Computed values

The (100) facet of LaFeSi2 (Cmcm) (film thickness 6.2 Å) was studied in DFT (PBEsol), where its work function equals 3.62 eV.
The (010) facet of LaIrZn (Pnma) (film thickness 8.3 Å) was studied in r2SCAN+SOC, where its work function equals 2.98 eV.
A (001) slab of Fe4Co3 (~10 Å thick ({100} of the parent cubic lattice)) was studied in MS-B86bl, where its work function equals 3.68 eV.
Within r2SCAN meta-GGA, the (010) facet of K2Ni3Se4 (Fddd) (film thickness 7.8 Å) is found to have a work function of 4.28 eV.
Within r2SCAN meta-GGA, the (100) surface of Sc4Ru3Fe (I4/mmm) (4.5 Å film) is found to have a work function of 3.63 eV.
Within HSE03, the (110) facet of rock-salt SnSe (film thickness 6.3 Å) is found to have a work function of 4.28 eV. Measurements on SnSe (Pnma) find a work function of 3.9 eV.
A (100) slab of LaAu2ZnAl (≈8 Å thick, Al → Ge substitution at the outermost Al sites) was studied in r2SCAN meta-GGA, where its work function equals 3.62 eV.
Within HSE06 hybrid DFT, substitutional As on the Se site (AsSe) (site 2 of 3) in a sheet of PtSSe (sublattice concentration 1/9) (remark: doubtful) is found to have a work function of 5.82 eV.
Within DFT (PBEsol), a (010) film of Fe2C (about 10 Å thick, with Mn for the outermost Fe) is found to have a work function of 4.62 eV.
Within DFT-LDA, the (110) facet of NaCl-type CeO (film thickness 12.2 Å) is found to have a work function of 2.73 eV.
Within DFT (PBEsol), the (101) facet of CoNi5 (P4/mmm) (film thickness 4.8 Å) is found to have a work function of 4.74 eV.
Within r2SCAN+SOC, the (010) facet of Mg2La3Pt2AuIn (Amm2) (film thickness 19.7 Å) is found to have a work function of 2.73 eV.
Within DFT (PBEsol), the (100) facet of Y3GeTe2 (Immm) (film thickness 8.4 Å) is found to have a work function of 3.49 eV.
A (100) slab of HfGe2BiO8 (≈10 Å thick, O → Se substitution at the outermost O sites) was studied in DFT (PBEsol), where its work function equals 5.78 eV.
Within r2SCAN+D3(BJ), an atomically thin sheet of Nb2MoSe6 (C2/m) (1 ML) is found to have a work function of 5.42 eV.
Within MS-PBEl, a (10-10) slab of SrMgGa4 (~12 Å thick, indexed on the ordered crystal's axes) is found to have a work function of 4.04 eV.
The (100) facet of CaPtCuGa2 (I-4m2) (film thickness 8.2 Å) was studied in HSE06 hybrid DFT, where its work function equals 3.61 eV.
The (100) facet of BaPd2SnSb (P4/nmm) (film thickness 7.0 Å) was studied in DFT (PBEsol), where its work function equals 3.61 eV.
The (100) facet of Mn4Co3Ni (I4/mmm) (film thickness 6.0 Å) was studied in r2SCAN+rVV10, where its work function equals 4.49 eV.
An atomically thin sheet of Ta2WMo2S10 (Cm) (1 ML) was studied in r2SCAN+D3(BJ), where its work function equals 5.97 eV.
Within HSE06 hybrid DFT, the (100) facet of Sc3Ir2Ga4 (C2/m) (film thickness 8.5 Å) is found to have a work function of 4.18 eV.
Within BEEF-vdW, a (100) film of Mn2Pt5Zn (about 8 Å thick ({110} on the underlying cubic axes), with Cr for the outermost Mn) is found to have a work function of 4.88 eV.
The (100) surface of MoCr3Rh4 (I4/mmm) (5.6 Å film) was studied in r2SCAN meta-GGA (remark: not the ground state; doubtful), where its work function equals 4.60 eV.
The (010) facet of LaGa3 (C2/m) (film thickness 10.6 Å) was studied in DFT-LDA, where its work function equals 3.91 eV.
Within DFT (PBEsol), the (010) facet of Sr2CaGa2Ge2 (Immm) (film thickness 6.9 Å) is found to have a work function of 3.35 eV.
The (100) surface of CoPt3 (I4/mmm) (5.7 Å film) was studied in HSE06 hybrid DFT, where its work function equals 5.14 eV.
The (010) facet of FeIrB (Fdd2) (film thickness 9.7 Å) was studied in DFT (PBEsol), where its work function equals 5.27 eV.
Within r2SCAN meta-GGA, the (100) facet of TaMo2B2 (P4/mbm) (film thickness 12.1 Å) is found to have a work function of 4.44 eV.
Within DFT (PBEsol), the (10-10) facet of Y2Pt3Cu (P6_3/mmc) (film thickness 9.4 Å) is found to have a work function of 3.58 eV.
Within r2SCAN meta-GGA, the (110) facet of Ba2CuZn (Amm2) (film thickness 9.8 Å) is found to have a work function of 2.38 eV.
The (001) surface of CoNi2 (I41/amd) (15.5 Å film) was studied in BEEF-vdW, where its work function equals 4.87 eV.
Within HSE06 hybrid DFT, the (100) facet of Ti2PdSi2 (P4/mbm) (film thickness 12.4 Å) is found to have a work function of 3.65 eV.